[r²SCAN+rVV10] hexagonal BaTe [P6_3/mmc, No. 194]: mean Bader charge (Ba) = 1.41 e, mean Bader charge (Te) = -1.41 e
[r²SCAN+U] triclinic CsMn2P6O18 [P-1, No. 2]: nearest neighbours (P–O) = 1.48 Å, nearest neighbours (Mn–O) = 1.92 Å, nearest neighbours (Cs–O) = 3.30 Å
[r2SCAN meta-GGA] Hf4SiC2S [P-6m2]: calculated band gap = 0.00 eV
[r2SCAN meta-GGA] tetragonal Sc5IrIn4 [P4/mmm, No. 123]: volume = 21.2 Å³/atom
[r2SCAN meta-GGA] orthorhombic LaGa2Sn2 [Cmcm, No. 63]: mean Bader basin volume (La) = 23.2 Å³, mean Bader basin volume (Ga) = 18.8 Å³, mean Bader basin volume (Sn) = 30.3 Å³
[r²SCAN+rVV10] monoclinic TlCrSnS4 [Pm, No. 6]: formation energy = -0.73 eV/atom
[r²SCAN+U] cubic Cu3B7O13Br [F-43c, No. 219]: Curie Weiss temperature = -19 K
[r2SCAN meta-GGA] orthorhombic ScMgInGa [Pmmm, No. 47]: resistivity times mean free path along worst axis = 16.1 ×10⁻¹⁶ Ω m²
[r2SCAN meta-GGA] tetragonal CaMg8Ag4 [I4/mmm, No. 139]: plasma frequency = 5.10 eV, rms Fermi velocity = 7.17 ×10⁵ m/s, resistivity times mean free path = 15.1 ×10⁻¹⁶ Ω m², lowest plasma frequency = 4.97 eV, highest plasma frequency = 5.16 eV, resistivity times mean free path along best axis = 15.0 ×10⁻¹⁶ Ω m²
[r²SCAN+U] tetragonal Sr3Mn2O5Cl2 [I4/mmm, No. 139]: colour CIELAB (L*) = 39, colour CIELAB (a*) = 9, colour CIELAB (b*) = 0.00, colour CIELAB (C*) = 9
[r2SCAN meta-GGA] monoclinic La8Ru2Rh3 [C2/m, No. 12], 99Ru Mössbauer parameters: isomer shift against Ru metal (Ru) = 0.16 mm/s, quadrupole coupling (Ru) = -0.38 mm/s, field gradient Vzz (Ru) = -4.93 ×10²¹ V/m², field gradient's asymmetry (Ru) = 0.14
[r²SCAN shifted to the HSE06 gap] Cs2BaP4O12 [I-4]: refractive index at long wavelengths = 1.55, electronic permittivity = 2.41, refractive index at 589 nm = 1.56, birefringence at long wavelengths = 0.017, birefringence at 589 nm = 0.018, Abbe number = 76